Ru(cyclo[C(CHCH3)CHCHCHCH])(EtCp) adsorbed on Ru(0001) by optB88-vdW//rev-vdW-DF2 (remark: the same calculation in rev-vdW-DF2 missed its lab check) -> formation energy with Ru(s), CH4(g) and H2(g) as reference states 11.36 eV
N2 as a molecular interstitial in an amorphous InGaZnO4 model obtained by cooling at 270 K ps⁻¹, averaged over sites bordering voids, Fermi level at the bottom of the conduction band, N2 gas as reference by HSE06 hybrid DFT (remark: a learned potential made the glass; not checked against measurements; without dispersion) -> defect formation energy, q = 0 0.83 eV
Al(CH3)3I_ads on molybdenum (321) by r2SCAN+rVV10//rev-vdW-DF2 (remark: the same calculation in rev-vdW-DF2 missed its lab check; some starts fell apart, so it may be short-lived) -> ΔE_form (ref. Al(s), CH4(g), HI(g), H2(g)) -1.91 eV